Relaxed structures from a DFT study of interstitial O near the interface of Al2O3 on As-terminated In0.5Ga0.5As(001)

They can include metastable forms and reference structures, such as a clean host or a free molecule. Learned potentials proposed many of the starting structures, and made any amorphous part.

A periodic cell (Al58As56Ga24H4In24O82, charge -1, net moment 1 μB), relaxed in r2SCAN:
248
Lattice="11.849 0 0 0 11.7451 0 -0.5169 -0.4714 31.2563" pbc="T T T"
As 0.95 0.755 0.216
As 7.95 2.111 0.206
As 4.15 4.712 0.179
As 8.118 7.733 0.249
As 10.641 4.819 0.382
H 5.254 5.736 0.395
As 0.662 6.488 0.479
As 3.484 9.365 0.617
As 9.599 9.697 0.635
In 11.8 2.753 1.565
In 5.796 8.714 1.556
Ga 2.656 11.469 1.602
Ga 8.522 0.008 1.725
In 5.727 2.937 1.666
Ga 2.624 5.702 1.882
Ga 9.005 5.926 1.85
In 11.688 8.593 1.881
As 4.113 1.298 3.01
As 10.079 1.375 3.106
As 7.384 4.405 3.113
As 4.18 7.177 3.174
As 7.257 10.17 3.204
As 1.422 4.108 3.293
As 1.392 10.121 3.296
As 10.133 7.268 3.513
Ga 8.683 2.811 4.581
In 5.652 11.647 4.646
Ga 2.845 2.707 4.678
In 5.705 5.701 4.694
Ga 2.8 8.62 4.674
In 11.577 11.596 4.671
In 11.717 5.624 4.782
Ga 8.644 8.732 4.77
As 1.414 1.272 6.126
As 7.319 1.338 6.088
As 4.12 10.127 6.143
As 4.165 4.18 6.171
As 10.022 4.198 6.162
As 1.452 7.161 6.174
As 7.279 7.204 6.169
As 10.029 10.156 6.21
In 11.667 2.743 7.618
Ga 2.787 5.671 7.618
Ga 8.664 5.712 7.609
In 11.647 8.617 7.626
Ga 2.744 11.553 7.629
Ga 8.657 11.628 7.622
In 5.757 2.741 7.662
In 5.704 8.675 7.66
As 4.133 1.261 9.1
As 10.047 1.3 9.089
As 1.4 4.235 9.085
As 7.325 4.252 9.112
As 4.124 7.142 9.084
As 10.032 7.149 9.094
As 1.381 10.094 9.1
As 7.322 10.145 9.105
Ga 2.772 2.757 10.542
Ga 2.731 8.577 10.544
Ga 8.712 2.783 10.562
In 5.703 5.7 10.6
In 11.607 5.652 10.582
Ga 8.671 8.642 10.571
In 5.738 11.577 10.628
In 11.619 11.557 10.575
As 1.365 1.331 11.987
As 1.344 7.131 12.023
As 4.14 10.009 11.979
As 7.354 1.353 12.053
As 4.127 4.19 12.054
As 10.059 4.168 12.101
As 7.308 7.166 12.05
As 10.049 10.078 12.054
Ga 2.769 -0.197 13.317
Ga 8.71 -0.156 13.514
Ga 2.663 5.609 13.48
Ga 8.665 5.678 13.512
In -0.19 2.697 13.635
In 5.814 2.835 13.595
In -0.209 8.603 13.557
In 5.678 8.563 13.584
As 4.099 1.26 14.766
As 1.421 10.194 14.83
As 4.01 7.013 14.943
As 7.177 10.271 14.893
As 9.977 7.136 14.969
As 10.118 1.17 15.13
As 1.366 4.21 15.109
As 7.362 4.34 15.139
Ga 2.814 8.748 16.244
Ga 2.765 2.553 16.398
In 5.457 -0.169 16.462
Ga 8.782 2.772 16.499
In 11.453 5.612 16.546
In 5.615 5.746 16.651
In -0.061 11.424 16.664
Ga 9.068 8.121 17.099
As 0.842 7.785 17.537
As 6.446 8.115 17.538
H 8.312 0.174 17.76
As 2.126 0.617 17.788
As 7.282 1.287 17.779
As 4.558 3.517 17.755
As 4.486 9.618 17.877
As 10.066 4.14 18.197
O 8.931 6.67 18.166
As 10.931 9.406 18.192
H 1.384 7.494 18.925
Al 3.006 3.984 19.425
O 9.588 -0.286 19.745
O 1.4 4.663 19.736
Al 8.601 5.873 19.679
Al -0.108 3.639 19.828
O 6.794 5.958 19.778
Al 6.852 7.897 19.942
Al 1.641 1.011 20.122
O 0.052 1.865 20.062
Al 7.478 1.76 20.193
O 6.871 9.687 20.186
O 4.505 0.414 20.3
Al 10.409 0.999 20.5
O 9.163 2.29 20.511
O 3.803 5.201 20.545
O 8.573 7.564 20.627
Al 8.294 10.682 20.552
Al 4.524 2.037 20.715
O 2.75 2.532 20.673
O 6.125 2.842 20.673
Al 5.605 10.892 20.656
Al 5.451 5.805 20.867
O 7.118 0.211 21.001
Al 2.106 5.878 21.012
O 5.398 7.569 21.109
O 1.256 -0.162 21.331
O 8.762 5.018 21.426
O 2.604 7.551 21.414
O 11.168 3.866 21.539
O 0.371 6.421 21.577
Al 9.808 8.286 21.712
Al 9.345 3.402 21.915
O -0.328 8.922 21.906
O 9.1 9.914 21.925
Al 4.093 8.376 22.015
O 4.699 10.097 22.023
O 10.543 0.686 22.279
Al 6.207 3.387 22.423
O 6.265 5.183 22.375
Al 1.056 7.856 22.415
Al 0.664 10.408 22.409
O 4.443 2.707 22.471
O 1.975 4.786 22.469
O 7.813 2.599 22.598
Al 0.175 5.008 22.582
Al 2.719 3.22 22.663
Al 7.999 5.957 22.767
O 9.38 7.159 23.043
O 1.937 9.391 23.063
Al 9.768 10.879 23.236
Al 11.426 1.868 23.288
O 1.262 2.431 23.272
O 10.103 3.01 23.598
Al 4.797 11.024 23.58
O 5.911 0.788 23.738
O 4.1 7.762 23.719
O 11.434 10.743 23.867
O 8.491 0.046 24.018
Al 7.504 1.516 23.967
O 3.552 0.566 24.104
O 1.242 7.277 24.107
O 7.108 7.072 24.214
O 6.141 3.211 24.28
O 8.353 4.895 24.274
O -0.396 5.167 24.279
Al 4.657 2.003 24.39
O 6.136 10.041 24.359
O 3.232 3.349 24.575
Al 8.819 7.709 24.639
Al 2.589 8.571 24.569
O 9.058 9.44 24.553
Al 9.96 4.301 24.821
Al 5.414 7.235 24.756
O 3.766 10.012 24.852
Al 7.723 10.464 24.949
O -0.034 1.467 24.998
Al 6.718 4.725 25.01
Al 1.544 2.456 25.16
O 5.13 5.529 25.226
Al 0.848 6.014 25.323
Al -0.104 -0.221 25.407
Al 3.03 -0.242 25.655
O 7.924 1.721 25.765
Al 3.638 4.655 25.769
O 2.526 5.949 25.94
O 9.551 6.979 26.006
Al 5.318 9.894 25.98
O 1.375 10.803 25.959
O 4.954 2.04 26.227
O 1.008 3.786 26.182
O 2.462 1.369 26.25
O 5.337 8.133 26.297
O 2.239 8.482 26.323
O 9.885 3.493 26.392
O 10.338 0.075 26.478
Al 9.549 1.705 26.557
O 7.107 10.298 26.589
Al 6.58 2.414 26.691
O 6.861 4.176 26.676
O 0.324 6.703 26.898
O 4.424 11.175 26.863
Al 10.63 7.562 27.225
O 11.164 9.27 27.263
Al 1.153 9.597 27.342
O 3.517 3.899 27.424
Al 3.522 2.083 27.497
Al 2.171 7.021 27.458
Al 1.133 3.709 27.936
Al 5.231 7.664 28.029
Al 10.629 10.846 27.98
Al 9.713 3.757 28.239
O 3.859 6.576 28.248
O 9.393 1.984 28.329
Al 6.784 4.894 28.284
Al 7.686 10.074 28.255
O 6.911 2.09 28.367
O 6.616 6.626 28.392
O 8.391 8.526 28.412
O 0.466 11.16 28.38
O 1.851 2.172 28.582
O 11.373 4.151 28.633
Al 4.76 11.278 28.625
O 8.489 4.955 28.719
O 1.712 5.328 28.691
O 1.79 8.481 28.659
O 9.054 11.166 28.703
O 10.364 6.805 28.831
O 4.725 9.207 28.76
O 4.462 1.395 28.875
Al 3.645 4.931 28.949
O 6.55 11.242 28.995
Al 8.455 6.899 29.07
Al 8.012 0.873 29.158
O 5.448 4.155 29.167
O 2.989 11.082 29.173
Al 1.56 0.502 29.33
Al -0.061 5.77 29.316
Al 3.083 9.315 29.57
Al 5.691 2.412 29.653
H 9.51 9.429 30.464

A periodic cell (Al58As56Ga24H4In24O82), relaxed in r2SCAN:
248
Lattice="11.849 0 0 0 11.7451 0 -0.5169 -0.4714 31.2563" pbc="T T T"
As 0.928 0.733 0.223
As 7.949 2.074 0.245
As 4.136 4.702 0.201
As 8.119 7.739 0.257
As 10.648 4.827 0.398
H 5.244 5.725 0.399
As 0.671 6.495 0.497
As 3.472 9.35 0.638
As 9.605 9.698 0.639
In 11.804 2.751 1.565
In 5.794 8.716 1.56
Ga 2.649 11.465 1.604
Ga 8.527 0.001 1.747
In 5.722 2.934 1.686
Ga 2.624 5.706 1.902
Ga 9.007 5.933 1.856
In 11.696 8.605 1.883
As 4.107 1.297 3.009
As 10.087 1.381 3.109
As 7.389 4.413 3.108
As 4.187 7.182 3.179
As 7.259 10.169 3.208
As 1.421 4.108 3.296
As 1.397 10.128 3.302
As 10.141 7.278 3.508
Ga 8.692 2.826 4.573
In 5.66 11.66 4.638
Ga 2.852 2.715 4.673
In 5.716 5.71 4.691
Ga 2.812 8.633 4.671
In 11.589 11.612 4.668
In 11.724 5.638 4.775
Ga 8.66 8.744 4.762
As 1.427 1.285 6.12
As 7.327 1.357 6.074
As 4.131 10.145 6.134
As 4.173 4.191 6.161
As 10.025 4.222 6.152
As 1.46 7.178 6.162
As 7.293 7.221 6.15
As 10.043 10.171 6.201
Ga 8.672 -0.094 7.595
In 5.77 2.762 7.647
In 11.68 2.769 7.588
Ga 2.799 5.691 7.594
Ga 8.673 5.743 7.592
In 11.674 8.648 7.615
In 5.73 8.698 7.631
Ga 2.765 11.577 7.615
As 4.156 7.161 9.044
As 4.145 1.289 9.091
As 10.065 1.323 9.055
As 1.408 4.26 9.057
As 7.335 4.284 9.091
As 10.037 7.196 9.071
As 1.419 10.118 9.092
As 7.33 10.183 9.078
In 11.657 -0.14 10.536
Ga 2.779 2.794 10.512
Ga 8.725 2.805 10.509
In 11.605 5.684 10.53
Ga 2.803 8.607 10.507
Ga 8.689 8.706 10.539
In 5.748 -0.144 10.608
In 5.708 5.725 10.576
As 1.397 7.143 11.928
As 1.39 1.377 11.975
As 7.359 1.406 12.011
As 4.131 4.215 12.042
As 10.064 4.187 12.044
As 7.313 7.219 11.998
As 4.191 10.023 11.994
As 10.067 10.163 12.018
Ga 2.804 -0.163 13.278
Ga 2.665 5.646 13.436
Ga 8.658 5.708 13.402
In -0.129 8.654 13.396
Ga 8.744 -0.022 13.467
In -0.165 2.776 13.594
In 5.807 2.845 13.572
In 5.784 8.625 13.612
As 10.117 7.097 14.748
As 4.157 1.214 14.782
As 1.376 10.286 14.762
As 3.959 7.121 14.88
As 7.457 10.247 14.898
As 10.1 1.352 15.134
As 1.415 4.211 15.131
As 7.281 4.466 15.083
Ga 8.966 8.721 16.166
Ga 2.765 8.877 16.194
In 5.664 -0.234 16.359
Ga 2.755 2.435 16.399
Ga 8.668 2.947 16.456
In 5.29 5.593 16.544
In 11.549 5.751 16.464
In -0.138 -0.241 16.606
O 7.544 7.679 16.755
As 0.745 7.96 17.471
H 8.453 0.342 17.745
As 2.07 0.53 17.782
As 7.326 1.356 17.774
As 4.518 3.402 17.776
As 6.078 7.806 17.751
As 4.463 9.684 17.822
As 10.642 9.431 17.89
As 9.981 4.522 18.242
H 1.129 7.716 18.917
Al 2.993 3.965 19.441
O 9.623 -0.228 19.745
O 1.399 4.688 19.752
Al -0.176 3.769 19.86
O 6.884 5.91 19.865
O -0.001 1.983 19.968
Al 8.638 5.73 19.973
Al 6.905 7.871 20.011
Al 1.567 1.068 20.075
Al 7.473 1.769 20.198
O 6.937 9.655 20.185
O 4.541 0.383 20.315
O 8.757 7.518 20.407
Al 10.409 1.07 20.504
O 9.141 2.354 20.527
O 3.822 5.184 20.546
Al 8.345 10.695 20.518
O 2.736 2.512 20.649
Al 4.501 2.002 20.743
O 6.108 2.823 20.709
Al 5.647 10.87 20.667
Al 5.473 5.756 20.902
O 7.15 0.196 20.978
Al 2.128 5.862 21.039
O 5.46 7.525 21.159
O 1.145 -0.097 21.291
O 2.636 7.536 21.413
O 11.148 3.885 21.592
O 8.75 4.981 21.609
O 0.387 6.409 21.605
Al 9.851 8.265 21.665
O -0.3 8.913 21.847
O 9.131 9.888 21.884
Al 9.342 3.345 22.022
Al 4.129 8.346 22.038
O 4.74 10.061 22.028
O 10.503 0.755 22.285
O 6.241 5.138 22.425
Al 1.083 7.87 22.395
Al 0.662 10.421 22.375
O 4.415 2.677 22.49
Al 6.182 3.339 22.467
O 1.993 4.781 22.498
Al 0.19 5.004 22.632
O 7.802 2.57 22.652
Al 2.714 3.212 22.741
Al 7.929 5.912 22.928
O 9.291 7.181 22.989
O 1.949 9.413 23.033
Al 9.743 10.87 23.221
Al 11.416 1.858 23.344
O 1.242 2.44 23.31
Al 4.797 10.996 23.594
O 5.894 0.762 23.746
O 10.107 3.017 23.681
O 4.098 7.732 23.735
O 11.418 10.741 23.823
O 8.477 0.037 24.016
Al 7.478 1.495 24.02
O 3.537 0.53 24.123
O 1.232 7.319 24.096
O 7.096 7.078 24.228
O 6.118 3.159 24.317
O -0.399 5.184 24.319
Al 4.639 1.955 24.44
O 8.317 4.868 24.391
O 6.141 10.024 24.377
O 9.065 9.452 24.532
O 3.229 3.308 24.615
Al 8.816 7.731 24.627
Al 2.584 8.582 24.575
Al 5.399 7.194 24.789
Al 9.964 4.309 24.909
O 3.773 9.982 24.857
O -0.026 1.407 25.019
Al 7.724 10.461 24.967
Al 6.683 4.633 25.112
Al 1.531 2.398 25.213
O 5.122 5.489 25.27
Al 0.823 6.094 25.324
Al -0.126 -0.282 25.406
Al 3.025 -0.287 25.68
O 7.902 1.671 25.814
Al 3.607 4.623 25.809
O 2.483 5.909 25.938
O 1.363 10.742 25.936
O 9.581 6.971 25.958
Al 5.329 9.857 25.999
O 0.986 3.695 26.239
O 2.461 1.311 26.289
O 4.945 1.977 26.265
O 5.338 8.099 26.32
O 2.247 8.443 26.332
O 10.321 0.04 26.486
O 9.865 3.462 26.454
Al 9.533 1.671 26.606
O 7.119 10.263 26.602
Al 6.56 2.331 26.773
O 6.824 4.095 26.758
O 0.304 6.713 26.908
O 4.423 11.121 26.884
Al 10.593 7.551 27.247
O 11.153 9.251 27.267
Al 1.147 9.558 27.349
Al 3.506 2.04 27.543
O 3.517 3.86 27.452
Al 2.153 6.982 27.483
Al 1.112 3.662 27.978
Al 10.632 10.823 27.996
Al 5.216 7.622 28.053
Al 9.701 3.709 28.312
O 3.845 6.528 28.25
Al 7.699 10.018 28.266
O 9.387 1.933 28.377
O 6.905 2.022 28.436
Al 6.765 4.85 28.352
O 6.599 6.585 28.425
O 8.418 8.463 28.367
O 0.474 11.132 28.373
O 1.859 2.136 28.621
O 11.362 4.106 28.684
O 1.692 5.301 28.698
O 1.777 8.445 28.669
O 9.056 11.115 28.727
Al 4.758 11.221 28.652
O 8.472 4.915 28.763
O 10.351 6.758 28.838
O 4.71 9.161 28.784
O 4.46 1.341 28.906
Al 3.628 4.893 28.979
O 6.553 11.17 29.019
Al 8.45 6.86 29.1
Al 8.007 0.806 29.216
O 5.432 4.1 29.217
O 2.98 11.039 29.185
Al 1.558 0.462 29.353
Al -0.076 5.735 29.351
Al 3.065 9.276 29.589
Al 5.675 2.358 29.711
H 9.518 9.427 30.467

A periodic cell (Al58As56Ga24H4In24O82), relaxed in r2SCAN:
248
Lattice="11.849 0 0 0 11.7451 0 -0.5169 -0.4714 31.2563" pbc="T T T"
As 0.932 0.724 0.223
As 7.944 2.065 0.241
As 4.135 4.695 0.198
As 8.12 7.729 0.256
As 10.651 4.815 0.394
H 5.239 5.722 0.395
As 0.67 6.486 0.489
As 3.473 9.339 0.63
As 9.606 9.688 0.637
In 11.806 2.741 1.564
In 5.795 8.706 1.554
Ga 2.651 11.452 1.602
Ga 8.524 -0.009 1.743
In 5.723 2.926 1.684
Ga 2.623 5.697 1.899
Ga 9.008 5.917 1.851
In 11.696 8.592 1.883
As 4.11 1.285 3.008
As 10.088 1.368 3.108
As 7.393 4.399 3.11
As 4.189 7.172 3.178
As 7.258 10.155 3.208
As 1.423 4.096 3.297
As 1.4 10.114 3.302
As 10.141 7.259 3.506
Ga 8.695 2.811 4.575
In 5.659 11.646 4.639
Ga 2.855 2.701 4.671
In 5.722 5.7 4.689
Ga 2.815 8.62 4.673
In 11.592 11.6 4.666
In 11.728 5.625 4.777
Ga 8.657 8.722 4.757
As 1.433 1.269 6.123
As 7.33 1.338 6.075
As 4.133 10.131 6.143
As 4.181 4.177 6.156
As 10.032 4.207 6.157
As 1.468 7.162 6.166
As 7.293 7.207 6.161
As 10.05 10.142 6.188
In 5.773 2.748 7.644
In 11.689 2.754 7.591
Ga 2.814 5.676 7.594
Ga 8.682 5.729 7.596
In 11.68 8.633 7.617
In 5.725 8.681 7.646
Ga 2.767 11.562 7.628
Ga 8.675 11.612 7.577
As 10.078 1.27 9.027
As 4.155 1.277 9.098
As 1.429 4.243 9.056
As 7.34 4.268 9.088
As 4.146 7.149 9.068
As 10.053 7.18 9.082
As 1.419 10.098 9.107
As 7.342 10.158 9.086
Ga 8.729 2.742 10.452
Ga 2.794 2.783 10.524
In 11.647 5.679 10.527
Ga 2.784 8.589 10.545
In 5.727 5.723 10.581
Ga 8.7 8.681 10.554
In 5.756 11.58 10.609
In 11.657 11.581 10.554
As 1.409 1.346 11.978
As 7.368 1.394 11.998
As 10.122 4.084 11.951
As 4.14 4.226 12.047
As 1.366 7.149 12.009
As 7.341 7.196 12.025
As 4.205 10.002 12.002
As 10.052 10.161 12.055
Ga 2.822 -0.182 13.293
Ga 8.703 5.559 13.27
Ga 8.743 -0.006 13.493
Ga 2.703 5.662 13.476
In -0.168 8.692 13.495
In -0.134 2.747 13.598
In 5.817 2.839 13.552
In 5.791 8.613 13.634
As 10.206 6.821 14.691
As 4.159 1.238 14.768
As 1.43 10.275 14.825
As 4.002 7.124 14.946
As 7.374 10.322 14.915
As 7.337 4.429 15.03
As 10.124 1.345 15.147
As 1.467 4.182 15.119
O 8.858 7.332 15.722
Ga 2.816 8.862 16.286
In 5.58 -0.192 16.398
Ga 2.84 2.505 16.395
Ga 8.689 2.937 16.455
In -0.199 5.662 16.531
Ga 8.617 8.951 16.539
In -0.088 -0.208 16.627
In 5.558 5.76 16.569
As 0.717 7.954 17.483
As 6.437 8.063 17.594
H 8.404 0.343 17.734
As 2.121 0.604 17.792
As 7.299 1.383 17.764
As 4.572 3.547 17.762
As 4.553 9.669 17.93
As 10.652 9.508 17.968
As 9.972 4.515 18.242
H 1.07 7.699 18.937
Al 2.994 3.979 19.428
O 9.581 -0.222 19.742
O 1.39 4.687 19.745
O 6.865 5.919 19.832
Al -0.182 3.762 19.861
Al 6.885 7.87 19.94
O -0.014 1.975 19.966
Al 8.621 5.737 19.97
Al 1.571 1.082 20.086
Al 7.455 1.771 20.188
O 6.917 9.644 20.217
O 4.501 0.394 20.325
O 8.757 7.512 20.399
Al 10.39 1.067 20.499
O 9.125 2.354 20.523
Al 8.31 10.696 20.531
O 3.807 5.186 20.556
Al 5.6 10.855 20.628
O 2.731 2.532 20.651
O 6.096 2.83 20.708
Al 4.491 2.01 20.754
Al 5.461 5.764 20.883
O 7.108 0.2 20.954
Al 2.115 5.863 21.037
O 5.439 7.529 21.116
O 1.142 -0.096 21.285
O 2.618 7.54 21.406
O 11.137 3.884 21.59
O 8.734 4.981 21.599
O 0.37 6.412 21.598
Al 9.838 8.267 21.654
O -0.313 8.918 21.841
O 9.121 9.892 21.882
Al 9.328 3.346 22.016
Al 4.122 8.344 22.017
O 4.713 10.062 22.017
O 10.495 0.754 22.278
O 6.232 5.15 22.411
Al 1.068 7.873 22.389
Al 0.651 10.424 22.369
O 4.407 2.686 22.495
Al 6.174 3.35 22.464
O 1.976 4.789 22.499
O 7.79 2.574 22.65
Al 0.175 5.009 22.628
Al 2.704 3.222 22.737
Al 7.917 5.919 22.919
O 9.283 7.183 22.984
O 1.931 9.415 23.031
Al 9.734 10.865 23.222
Al 11.407 1.861 23.335
O 1.233 2.442 23.302
Al 4.786 10.998 23.578
O 5.884 0.765 23.743
O 10.096 3.016 23.675
O 4.09 7.734 23.72
O 11.409 10.743 23.82
O 8.467 0.038 24.01
Al 7.468 1.496 24.013
O 3.526 0.533 24.115
O 1.221 7.318 24.09
O 7.086 7.082 24.223
O 6.107 3.167 24.313
O 11.437 5.186 24.317
Al 4.63 1.959 24.432
O 8.307 4.873 24.383
O 6.129 10.025 24.366
O 9.056 9.455 24.529
O 3.217 3.312 24.612
Al 8.808 7.733 24.621
Al 2.575 8.584 24.563
Al 5.389 7.198 24.778
O 3.762 9.984 24.848
Al 9.951 4.309 24.902
O -0.035 1.41 25.011
Al 7.711 10.462 24.958
Al 6.675 4.64 25.107
Al 1.522 2.401 25.206
O 5.112 5.494 25.265
Al 0.812 6.096 25.319
Al -0.133 -0.277 25.4
Al 3.016 -0.284 25.67
O 7.893 1.673 25.808
Al 3.599 4.626 25.804
O 2.472 5.91 25.934
O 1.354 10.746 25.933
O 9.571 6.976 25.955
Al 5.316 9.859 25.987
O 0.974 3.693 26.236
O 2.452 1.313 26.283
O 4.936 1.979 26.259
O 5.326 8.101 26.311
O 2.236 8.444 26.322
O 9.854 3.464 26.448
O 10.315 0.043 26.481
Al 9.524 1.673 26.598
O 7.108 10.262 26.594
Al 6.551 2.335 26.765
O 6.816 4.099 26.753
O 0.296 6.713 26.908
O 4.413 11.122 26.877
Al 10.584 7.554 27.243
O 11.145 9.252 27.263
Al 1.139 9.559 27.342
O 3.509 3.861 27.445
Al 3.499 2.042 27.534
Al 2.147 6.985 27.473
Al 1.102 3.66 27.974
Al 5.208 7.623 28.043
Al 10.624 10.826 27.99
O 3.837 6.53 28.243
Al 9.691 3.71 28.306
Al 6.756 4.851 28.347
Al 7.69 10.019 28.257
O 9.378 1.933 28.37
O 6.897 2.026 28.431
O 6.591 6.587 28.421
O 8.409 8.465 28.365
O 0.466 11.132 28.371
O 1.85 2.135 28.617
Al 4.75 11.222 28.643
O 11.353 4.108 28.678
O 1.686 5.297 28.695
O 1.772 8.446 28.661
O 9.048 11.115 28.72
O 8.463 4.915 28.76
O 10.342 6.76 28.835
O 4.704 9.162 28.777
O 4.452 1.342 28.898
Al 3.618 4.894 28.972
O 6.545 11.174 29.01
Al 8.441 6.86 29.095
Al 7.998 0.806 29.206
O 5.422 4.101 29.213
O 2.975 11.039 29.182
Al 1.552 0.461 29.348
Al -0.081 5.737 29.338
Al 3.061 9.275 29.582
Al 5.665 2.358 29.704
H 9.518 9.416 30.465

A periodic cell (Al58As56Ga24H4In24O82, charge +1, net moment 1 μB), relaxed in r2SCAN:
248
Lattice="11.849 0 0 0 11.7451 0 -0.5169 -0.4714 31.2563" pbc="T T T"
As 0.929 0.736 0.237
As 7.943 2.065 0.231
As 4.127 4.686 0.189
As 8.153 7.71 0.266
As 10.649 4.828 0.383
H 5.216 5.731 0.381
As 0.663 6.501 0.445
As 9.604 9.698 0.628
As 4.005 9.934 0.646
In 11.801 2.771 1.567
Ga 8.539 0.011 1.737
In 5.748 2.966 1.666
In 5.977 8.617 1.695
Ga 2.627 11.662 1.74
Ga 2.587 5.677 1.853
Ga 9.042 5.926 1.874
In 11.685 8.597 1.863
As 4.159 1.383 3.082
As 10.094 1.396 3.102
As 7.409 4.429 3.103
As 4.128 7.217 3.109
As 1.419 4.121 3.306
As 1.426 10.113 3.261
As 7.328 10.202 3.273
As 10.165 7.287 3.521
Ga 8.71 2.841 4.586
In 5.741 5.767 4.648
In 11.622 11.634 4.644
Ga 2.871 2.777 4.714
Ga 2.829 8.669 4.689
In 5.682 11.673 4.678
In 11.743 5.657 4.799
Ga 8.713 8.762 4.803
As 1.452 1.301 6.116
As 7.353 1.377 6.087
As 10.045 4.233 6.162
As 4.209 4.263 6.151
As 1.49 7.199 6.168
As 7.306 7.247 6.153
As 4.148 10.158 6.155
As 10.107 10.187 6.204
Ga 8.705 -0.097 7.589
In 5.791 2.801 7.644
In 11.703 2.777 7.6
Ga 2.835 5.727 7.615
Ga 8.69 5.755 7.6
In 11.712 8.667 7.643
Ga 2.778 11.599 7.639
In 5.745 8.709 7.664
As 10.097 1.302 9.04
As 1.445 4.276 9.05
As 4.172 1.319 9.087
As 7.355 4.303 9.097
As 4.166 7.186 9.085
As 10.066 7.208 9.076
As 1.443 10.135 9.122
As 7.366 10.191 9.084
Ga 2.807 2.816 10.528
Ga 8.742 2.772 10.463
In 11.659 5.706 10.53
In 5.772 -0.129 10.606
In 11.672 -0.136 10.572
In 5.741 5.751 10.6
Ga 2.804 8.624 10.564
Ga 8.717 8.709 10.56
As 1.426 1.378 11.98
As 7.381 1.421 12.001
As 10.137 4.112 11.954
As 1.379 7.177 12.008
As 7.36 7.225 12.029
As 4.228 10.036 12.005
As 4.152 4.251 12.052
As 10.067 10.183 12.06
Ga 2.836 -0.155 13.297
Ga 8.716 5.582 13.278
Ga 8.753 0.016 13.5
Ga 2.712 5.687 13.481
In -0.156 8.711 13.505
In -0.123 2.771 13.605
In 5.826 2.86 13.561
In 5.809 8.637 13.644
As 10.221 6.838 14.7
As 4.169 1.259 14.774
As 1.445 10.296 14.825
As 4.016 7.146 14.945
As 7.391 10.34 14.922
As 7.347 4.449 15.033
As 10.135 1.364 15.147
As 1.477 4.206 15.122
O 8.87 7.35 15.724
Ga 2.826 8.879 16.29
In 5.59 -0.175 16.399
Ga 2.845 2.525 16.4
Ga 8.7 2.955 16.459
In -0.188 5.677 16.544
Ga 8.632 8.965 16.549
In -0.078 -0.192 16.629
In 5.564 5.775 16.575
As 0.734 7.968 17.487
As 6.449 8.073 17.6
H 8.412 0.356 17.731
As 2.131 0.62 17.794
As 7.307 1.397 17.757
As 4.574 3.561 17.768
As 4.569 9.684 17.933
As 10.669 9.521 17.975
As 9.978 4.514 18.241
H 1.095 7.719 18.939
Al 2.987 3.973 19.433
O 9.562 -0.243 19.742
O 1.381 4.673 19.755
O 6.857 5.907 19.836
Al -0.186 3.74 19.862
Al 6.876 7.855 19.949
O -0.02 1.952 19.971
Al 8.615 5.726 19.968
Al 1.568 1.063 20.094
Al 7.445 1.76 20.182
O 6.901 9.624 20.236
O 4.471 0.377 20.334
O 8.751 7.498 20.402
Al 10.378 1.045 20.493
O 9.118 2.336 20.518
Al 8.29 10.681 20.538
O 3.796 5.171 20.571
Al 5.575 10.834 20.618
O 2.722 2.526 20.676
O 6.084 2.819 20.707
Al 4.485 1.993 20.759
O 7.085 0.189 20.941
Al 5.453 5.747 20.888
Al 2.103 5.849 21.05
O 5.427 7.511 21.125
O 1.144 -0.119 21.291
O 2.603 7.524 21.428
O 11.128 3.862 21.59
O 8.727 4.963 21.596
O 0.357 6.396 21.615
Al 9.83 8.253 21.657
O -0.321 8.9 21.859
O 9.111 9.877 21.885
Al 9.32 3.326 22.009
Al 4.11 8.322 22.028
O 4.692 10.042 22.019
O 10.486 0.729 22.274
O 6.226 5.132 22.417
Al 1.054 7.85 22.42
Al 0.649 10.403 22.376
O 4.405 2.659 22.505
Al 6.168 3.333 22.464
O 1.961 4.764 22.508
O 7.781 2.553 22.643
Al 0.161 4.988 22.631
Al 2.69 3.192 22.705
Al 7.913 5.902 22.914
O 9.275 7.165 22.985
O 1.912 9.391 23.064
Al 9.733 10.857 23.214
Al 11.398 1.837 23.331
O 1.228 2.408 23.299
Al 4.773 10.974 23.577
O 10.084 2.989 23.669
O 4.078 7.715 23.735
O 5.875 0.738 23.751
O 11.406 10.738 23.826
O 8.458 0.016 24.004
Al 7.46 1.473 24.005
O 3.516 0.508 24.119
O 1.21 7.287 24.126
O 7.081 7.058 24.232
O 6.105 3.145 24.318
O 11.425 5.16 24.321
Al 4.618 1.938 24.421
O 8.303 4.853 24.377
O 6.115 9.995 24.364
O 9.05 9.435 24.538
O 3.207 3.291 24.609
Al 8.801 7.714 24.621
Al 2.562 8.555 24.589
Al 5.385 7.182 24.78
Al 9.94 4.283 24.89
O 3.748 9.96 24.865
Al 7.699 10.44 24.949
O -0.052 1.408 25.023
Al 6.67 4.627 25.097
Al 1.519 2.394 25.193
O 5.108 5.477 25.267
Al 0.813 6.033 25.34
Al -0.135 -0.285 25.401
Al 3.003 -0.303 25.674
O 7.894 1.653 25.8
Al 3.598 4.605 25.793
O 2.484 5.9 25.951
O 9.561 6.958 25.958
Al 5.305 9.844 25.986
O 1.341 10.732 25.962
O 0.979 3.706 26.22
O 2.437 1.3 26.28
O 4.927 1.955 26.256
O 5.323 8.084 26.318
O 9.852 3.445 26.44
O 2.227 8.43 26.365
O 10.311 0.019 26.484
Al 9.526 1.652 26.583
O 7.093 10.26 26.59
Al 6.547 2.318 26.741
O 6.813 4.081 26.744
O 0.295 6.668 26.939
O 4.4 11.102 26.887
Al 10.586 7.531 27.23
O 11.143 9.225 27.281
O 3.508 3.84 27.441
Al 1.128 9.544 27.368
Al 3.497 2.023 27.52
Al 2.153 6.955 27.486
Al 1.1 3.645 27.962
Al 5.213 7.598 28.041
Al 10.608 10.802 27.987
Al 9.687 3.693 28.283
Al 6.754 4.819 28.34
O 3.838 6.514 28.266
Al 7.668 10.015 28.253
O 9.373 1.917 28.361
O 6.886 2.007 28.413
O 6.59 6.555 28.423
O 8.365 8.458 28.383
O 0.443 11.108 28.403
O 1.836 2.12 28.611
Al 4.742 11.219 28.643
O 11.348 4.098 28.662
O 1.692 5.274 28.693
O 1.761 8.414 28.716
O 9.034 11.101 28.721
O 8.46 4.891 28.758
O 10.317 6.752 28.823
O 4.695 9.126 28.791
O 4.433 1.325 28.903
Al 3.621 4.866 28.962
O 6.529 11.165 29.016
Al 8.425 6.84 29.064
Al 7.998 0.802 29.188
O 5.418 4.079 29.214
O 2.954 11.015 29.174
Al 1.539 0.454 29.343
Al -0.085 5.738 29.283
Al 3.062 9.257 29.563
Al 5.662 2.336 29.687
H 9.495 9.412 30.448
